Computed values

- Sr2Ni3Ge5 in Ibam, orthorhombic: r2SCAN phonon-limited resistivity at 300 K 39 μΩ cm
- K4CdP2 in R-3m, rhombohedral: HSE06 theoretical least direct gap 1.54 eV, theoretical band gap with spin-orbit coupling 1.44 eV, density 2.15 g/cm³, energy above competing phases -72 meV/atom